With MS2, we obtain for Sr2ZrRuO6 (P4/mcc) (remark: doubtful: it includes the strain energy of another functional's geometry) a ΔE relative to the I4/m configuration of 20.40 meV per atom.